Computed values

According to DFT (LDA), AP-stacked bilayer PtSe₂ along the sliding path from AbC AcB to AbC BaC (at -4% biaxial strain, sites lettered from the bottom, anions in capitals) (remark: not checked against measurements) has an EDW (shear wall, FK model) of 0.878 eV/nm, a tensile DW energy (FK model) of 1.556 eV/nm and a tensile soliton width (Frenkel-Kontorova model) of 4.36 nm.
At the optB86b-vdW level, 2L BN (parallel stacking, Ab Bc → Ab Ca sliding) (at -4% biaxial strain, sites lettered from the bottom, anions in capitals) (remark: not checked against measurements; sensitive to the choice of valence shells) shows an EDW (shear wall, FK model) of 0.692 eV/nm, a tensile DW energy (FK model) of 1.195 eV/nm and a tensile soliton width (Frenkel-Kontorova model) of 12.35 nm.
At the optB86b-vdW level, untwisted (0°) bilayer InSe under in-plane interlayer translation from AbbA BccB to AbbA CaaC (under a vertical pressure of 0.5 GPa, sites lettered from the bottom, anions in capitals) (remark: not checked against measurements; sensitive to the choice of valence shells) shows an EDW (shear wall, FK model) of 0.727 eV/nm, a tensile DW energy (FK model) of 1.206 eV/nm and a tensile soliton width (Frenkel-Kontorova model) of 4.89 nm.
According to r2SCAN+rVV10, AP-stacked bilayer SnS₂ along the sliding path from AbC AcB to AbC BaC (at +2% biaxial strain, sites lettered from the bottom, anions in capitals) (remark: not checked against measurements) has an EDW (shear wall, FK model) of 0.735 eV/nm, a tensile DW energy (FK model) of 1.185 eV/nm and a tensile soliton width (Frenkel-Kontorova model) of 5.69 nm.
At the optB86b-vdW level, a parallel WSe₂ bilayer whose stacking order changes from AbA BcB to AbA CaC as one layer slides over the other (under a vertical pressure of 1 GPa, sites lettered from the bottom, anions in capitals) (remark: not checked against measurements; sensitive to the choice of valence shells) shows an EDW (shear wall, FK model) of 1.112 eV/nm, a tensile DW energy (FK model) of 1.737 eV/nm and a tensile soliton width (Frenkel-Kontorova model) of 5.46 nm.
According to r2SCAN+rVV10, a 2 QL α-In₂Se₃ film (octahedral sides out, tetrahedral sides in) sheared from AcBbA BcCaB to AcBbA CaAbC stacking order (under a vertical pressure of 1 GPa, sites lettered from the bottom, anions in capitals) (remark: not checked against measurements; a layer's own planes slip at some shifts, so it may keep its form only by symmetry) has an EDW (shear wall, FK model) of 0.809 eV/nm, a tensile DW energy (FK model) of 1.475 eV/nm and a tensile soliton width (Frenkel-Kontorova model) of 5.33 nm.
At the rev-vdW-DF2 level, AP-stacked bilayer PtS₂ along the sliding path from AbC AcB to AbC BaC (at +4% biaxial strain, sites lettered from the bottom, anions in capitals) (remark: not checked against measurements; sensitive to the choice of valence shells) shows an EDW (shear wall, FK model) of 0.992 eV/nm, a tensile DW energy (FK model) of 1.534 eV/nm and a tensile soliton width (Frenkel-Kontorova model) of 4.66 nm.